Computed values

GaInTeS$_{2}$ in #36 by PET-OMAD-S+D3(BJ) (machine-learned potential) -> VRH shear modulus G 27.09 GPa, Hill-averaged Young's modulus 66.47 GPa, highest Γ-point phonon frequency of the simulation cell 377.0 cm-1, mixing enthalpy with respect to Cmc21 InGaTe$_{3}$ and Cmc21 InGaS$_{3}$ 5.069 meV per atom, polycrystalline Poisson's ratio ν (Hill average) 0.227
Cu$_{5}$Ru in #155 by PET-OMAD-S (machine-learned potential) -> VRH shear modulus G 58.34 GPa, Hill-averaged Young's modulus 157.9 GPa, elastic stiffness coefficient c$_{11}$ 276.3 GPa, elastic stiffness coefficient c$_{12}$ 158.2 GPa, elastic stiffness coefficient c$_{13}$ 113.2 GPa, elastic stiffness coefficient c$_{33}$ 296.4 GPa
In5P3Sb2 in R3m by PBEsol -> VRH shear modulus G 23.99 GPa, Hill-averaged Young's modulus 62.65 GPa, elastic stiffness coefficient c$_{11}$ 88.78 GPa, elastic stiffness coefficient c$_{12}$ 39.11 GPa, elastic stiffness coefficient c$_{13}$ 31.40 GPa, elastic stiffness coefficient c$_{33}$ 102.9 GPa
Zn$_{2}$Hg$_{2}$BeTe$_{5}$ in #160 by PBEsol -> VRH shear modulus G 19.54 GPa, Hill-averaged Young's modulus 51.52 GPa, elastic stiffness coefficient c$_{11}$ 73.38 GPa, elastic stiffness coefficient c$_{12}$ 31.82 GPa, elastic stiffness coefficient c$_{13}$ 31.01 GPa, elastic stiffness coefficient c$_{33}$ 93.31 GPa
Al$_{2}$NaRbSi$_{2}$ in #99 by PET-OMat-S (machine-learned potential) -> VRH shear modulus G 10.28 GPa, Hill-averaged Young's modulus 24.98 GPa, elastic stiffness coefficient c$_{11}$ 59.09 GPa, elastic stiffness coefficient c$_{12}$ 16.56 GPa, elastic stiffness coefficient c$_{13}$ 5.16 GPa, elastic stiffness coefficient c$_{33}$ 9.65 GPa
GaIn$_{3}$LuN$_{5}$ in #160 by PET-OMat-S (machine-learned potential) -> VRH shear modulus G 51.66 GPa, Hill-averaged Young's modulus 136.1 GPa, elastic stiffness coefficient c$_{11}$ 209.2 GPa, elastic stiffness coefficient c$_{12}$ 86.85 GPa, elastic stiffness coefficient c$_{13}$ 70.01 GPa, elastic stiffness coefficient c$_{33}$ 245.2 GPa
CdHgSeTe in #24 by PBEsol -> VRH shear modulus G 13.99 GPa, Hill-averaged Young's modulus 38.11 GPa, polycrystalline Poisson's ratio ν (Hill average) 0.362, v$_{L}$ (polycrystal) 3.071 km s⁻¹, S-wave velocity of the polycrystalline material 1.428 km s⁻¹, Debye temperature from elastic constants 151.7 K
Rh$_{2}$Zn$_{2}$InScO$_{8}$ in #12 by MACE-MPA-0 (machine-learned potential) -> VRH shear modulus G 48.51 GPa, Hill-averaged Young's modulus 131.4 GPa, highest Γ-point phonon frequency of the simulation cell 569.2 cm-1, mixing enthalpy with respect to Imma ScZnRhO$_{4}$ and Imma InZnRhO$_{4}$ 5.732 meV per atom, polycrystalline Poisson's ratio ν (Hill average) 0.354, v$_{L}$ (polycrystal) 5.918 km s⁻¹
Be4IrGa in F-43m by SevenNet-0+D3(BJ) (machine-learned potential) -> VRH shear modulus G 75.08 GPa, Hill-averaged Young's modulus 200.8 GPa, elastic stiffness coefficient c$_{11}$ 305.4 GPa, elastic stiffness coefficient c$_{12}$ 155.1 GPa, elastic stiffness coefficient c$_{44}$ 75.05 GPa, polycrystalline Poisson's ratio ν (Hill average) 0.337
Nb$_{2}$Hf$_{2}$CN$_{3}$ in #123 by SevenNet-0 (machine-learned potential) -> VRH shear modulus G 101.0 GPa, Hill-averaged Young's modulus 270.7 GPa, elastic stiffness coefficient c$_{11}$ 563.6 GPa, elastic stiffness coefficient c$_{12}$ 166.2 GPa, elastic stiffness coefficient c$_{13}$ 151.1 GPa, elastic stiffness coefficient c$_{33}$ 495.6 GPa
Hg$_{4}$CdSe$_{5}$ in #82 by PET-OMAD-S (machine-learned potential) -> VRH shear modulus G 13.97 GPa, Hill-averaged Young's modulus 38.33 GPa, elastic stiffness coefficient c$_{11}$ 64.84 GPa, elastic stiffness coefficient c$_{12}$ 39.97 GPa, elastic stiffness coefficient c$_{13}$ 45.10 GPa, elastic stiffness coefficient c$_{33}$ 59.51 GPa
HfNbWC2 in R3m by SevenNet-0 (machine-learned potential) -> VRH shear modulus G 82.92 GPa, Hill-averaged Young's modulus 226.9 GPa, elastic stiffness coefficient c$_{11}$ 379.0 GPa, elastic stiffness coefficient c$_{12}$ 196.3 GPa, elastic stiffness coefficient c$_{13}$ 254.0 GPa, elastic stiffness coefficient c$_{33}$ 459.5 GPa
ZnHg$_{2}$Cd$_{2}$Se$_{5}$ in #8 by PET-MAD-S 1.6 (machine-learned potential) -> VRH shear modulus G 16.62 GPa, Hill-averaged Young's modulus 44.84 GPa, polycrystalline Poisson's ratio ν (Hill average) 0.349, v$_{L}$ (polycrystal) 3.327 km s⁻¹, S-wave velocity of the polycrystalline material 1.601 km s⁻¹, Debye temperature from elastic constants 176.8 K
Cu2CdSnSTe3 in Cm by MACE-MPA-0 (machine-learned potential) -> VRH shear modulus G 15.55 GPa, Hill-averaged Young's modulus 41.70 GPa, polycrystalline Poisson's ratio ν (Hill average) 0.341, v$_{L}$ (polycrystal) 3.390 km s⁻¹, S-wave velocity of the polycrystalline material 1.665 km s⁻¹, Debye temperature from elastic constants 182.0 K
Mo$_{5}$HfGe$_{2}$ in #115 by MACE-MPA-0 (machine-learned potential) -> VRH shear modulus G 98.61 GPa, Hill-averaged Young's modulus 261.5 GPa, elastic stiffness coefficient c$_{11}$ 450.7 GPa, elastic stiffness coefficient c$_{12}$ 173.7 GPa, elastic stiffness coefficient c$_{13}$ 156.3 GPa, elastic stiffness coefficient c$_{33}$ 389.6 GPa
TiAg3S4 in P-43m by MACE-MPA-0 (machine-learned potential) -> VRH shear modulus G 8.93 GPa, Hill-averaged Young's modulus 22.90 GPa, elastic stiffness coefficient c$_{11}$ 34.12 GPa, elastic stiffness coefficient c$_{12}$ 9.27 GPa, elastic stiffness coefficient c$_{44}$ 7.14 GPa, polycrystalline Poisson's ratio ν (Hill average) 0.282
RuGeSi in P-62m by PET-OMat-S (machine-learned potential) (remark: doubtful: the cell is unstable against strain in DFT) -> VRH shear modulus G 11.14 GPa, Hill-averaged Young's modulus 32.58 GPa, elastic stiffness coefficient c$_{11}$ 171.7 GPa, elastic stiffness coefficient c$_{12}$ 166.8 GPa, elastic stiffness coefficient c$_{13}$ 114.3 GPa, elastic stiffness coefficient c$_{33}$ 164.3 GPa
ScInAl2N4 in P-4m2 by SevenNet-0 (machine-learned potential) -> VRH shear modulus G 70.77 GPa, Hill-averaged Young's modulus 185.9 GPa, elastic stiffness coefficient c$_{11}$ 284.8 GPa, elastic stiffness coefficient c$_{12}$ 69.94 GPa, elastic stiffness coefficient c$_{13}$ 137.4 GPa, elastic stiffness coefficient c$_{33}$ 233.3 GPa
BaSrCa2Au4Zn4 in C2/m by PET-MAD-S 1.6 (machine-learned potential) -> VRH shear modulus G 15.31 GPa, Hill-averaged Young's modulus 41.18 GPa, highest Γ-point phonon frequency of the simulation cell 185.1 cm-1, mixing enthalpy with respect to P$\bar{3}$m1 BaCaAu$_{2}$Zn$_{2}$ and P$\bar{3}$m1 SrCaAu$_{2}$Zn$_{2}$ 4.769 meV per atom, polycrystalline Poisson's ratio ν (Hill average) 0.345, v$_{L}$ (polycrystal) 2.889 km s⁻¹
In$_{2}$BaO$_{4}$ in #141 by PBEsol -> VRH shear modulus G 24.14 GPa, Hill-averaged Young's modulus 67.79 GPa, polycrystalline Poisson's ratio ν (Hill average) 0.404, v$_{L}$ (polycrystal) 4.833 km s⁻¹, S-wave velocity of the polycrystalline material 1.941 km s⁻¹
TiZrNi$_{2}$O$_{6}$ in #146 by PBEsol -> VRH shear modulus G 70.18 GPa, Hill-averaged Young's modulus 186.8 GPa, highest Γ-point phonon frequency of the simulation cell 647.6 cm-1, maximum site-projected spin moment 1.536 μ_B, mixing enthalpy with respect to R$\bar{3}$ NiTiO$_{3}$ and R$\bar{3}$ NiZrO$_{3}$ -1.424 meV per atom, polycrystalline Poisson's ratio ν (Hill average) 0.331
CuSc$_{3}$O in #221 by HSE06 -> VRH shear modulus G 81.32 GPa, Hill-averaged Young's modulus 195.3 GPa, elastic stiffness coefficient c$_{11}$ 209.5 GPa, elastic stiffness coefficient c$_{12}$ 58.57 GPa, elastic stiffness coefficient c$_{44}$ 85.45 GPa, polycrystalline Poisson's ratio ν (Hill average) 0.201
Sr$_{3}$BaCl$_{4}$Br$_{4}$ in #107 by PET-OMAD-S (machine-learned potential) -> VRH shear modulus G 11.90 GPa, Hill-averaged Young's modulus 31.83 GPa, highest Γ-point phonon frequency of the simulation cell 178.6 cm-1, mixing enthalpy with respect to P4/nmm SrClBr and P4/nmm BaClBr 4.385 meV per atom, polycrystalline Poisson's ratio ν (Hill average) 0.338, v$_{L}$ (polycrystal) 3.551 km s⁻¹
Y2VFeO2Se4 in C2/m by SevenNet-0 (machine-learned potential) -> VRH shear modulus G 35.36 GPa, Hill-averaged Young's modulus 94.16 GPa, highest Γ-point phonon frequency of the simulation cell 347.0 cm-1, polycrystalline Poisson's ratio ν (Hill average) 0.331, v$_{L}$ (polycrystal) 4.824 km s⁻¹, S-wave velocity of the polycrystalline material 2.423 km s⁻¹
V$_{3}$ZrP$_{2}$ in #107 by PET-OMat-S (machine-learned potential) -> VRH shear modulus G 83.03 GPa, Hill-averaged Young's modulus 215.2 GPa, elastic stiffness coefficient c$_{11}$ 233.5 GPa, elastic stiffness coefficient c$_{12}$ 173.3 GPa, elastic stiffness coefficient c$_{13}$ 109.7 GPa, elastic stiffness coefficient c$_{33}$ 332.2 GPa
InTlCs$_{2}$O$_{4}$ in #10 by PBEsol -> VRH shear modulus G 35.42 GPa, Hill-averaged Young's modulus 93.38 GPa, highest Γ-point phonon frequency of the simulation cell 436.0 cm-1, polycrystalline Poisson's ratio ν (Hill average) 0.318, v$_{L}$ (polycrystal) 4.129 km s⁻¹, S-wave velocity of the polycrystalline material 2.132 km s⁻¹
Ni$_{3}$Cu$_{3}$Pt$_{2}$ in #69 by EAM (force field) -> VRH shear modulus G 62.36 GPa, Hill-averaged Young's modulus 168.6 GPa, highest Γ-point phonon frequency of the simulation cell 288.3 cm-1, mixing enthalpy with respect to Pm$\bar{3}$m PtNi$_{3}$ and Pm$\bar{3}$m PtCu$_{3}$ 5.099 meV per atom, polycrystalline Poisson's ratio ν (Hill average) 0.352, v$_{L}$ (polycrystal) 4.492 km s⁻¹
Li2HgSiSe4 in I-42m by rev-vdW-DF2 -> VRH shear modulus G 14.73 GPa, Hill-averaged Young's modulus 38.95 GPa, elastic stiffness coefficient c$_{11}$ 53.79 GPa, elastic stiffness coefficient c$_{12}$ 34.61 GPa, elastic stiffness coefficient c$_{13}$ 28.45 GPa
Tl$_{2}$SeBr$_{6}$ in #87 by PBEsol -> VRH shear modulus G 4.98 GPa, Hill-averaged Young's modulus 13.71 GPa, elastic stiffness coefficient c$_{11}$ 32.35 GPa, elastic stiffness coefficient c$_{12}$ 8.63 GPa, elastic stiffness coefficient c$_{13}$ 15.05 GPa, elastic stiffness coefficient c$_{33}$ 26.26 GPa
AlGa$_{2}$Ta in #139 by PET-OMat-S (machine-learned potential) -> VRH shear modulus G 83.87 GPa, Hill-averaged Young's modulus 207.0 GPa, elastic stiffness coefficient c$_{11}$ 221.1 GPa, elastic stiffness coefficient c$_{12}$ 95.48 GPa, elastic stiffness coefficient c$_{13}$ 75.30 GPa, elastic stiffness coefficient c$_{33}$ 232.5 GPa
Na2LiCe3S6 in C2/m by PET-OMat-S (machine-learned potential) -> VRH shear modulus G 22.89 GPa, Hill-averaged Young's modulus 56.61 GPa, highest Γ-point phonon frequency of the simulation cell 245.6 cm-1, mixing enthalpy with respect to R$\bar{3}$m NaCeS$_{2}$ and R$\bar{3}$m LiCeS$_{2}$ 7.498 meV per atom, polycrystalline Poisson's ratio ν (Hill average) 0.237, v$_{L}$ (polycrystal) 4.172 km s⁻¹
InHgPS in #160 by PET-MAD-S 1.6 (machine-learned potential) -> VRH shear modulus G 23.18 GPa, Hill-averaged Young's modulus 61.59 GPa, elastic stiffness coefficient c$_{11}$ 93.10 GPa, elastic stiffness coefficient c$_{12}$ 41.34 GPa, elastic stiffness coefficient c$_{13}$ 39.27 GPa, elastic stiffness coefficient c$_{33}$ 115.5 GPa